Computed values

Crystal	Symmetry	Theory	Formation energy [eV per atom]
triclinic YReNSeF2	P-1, triclinic	r2SCAN+rVV10	-2.31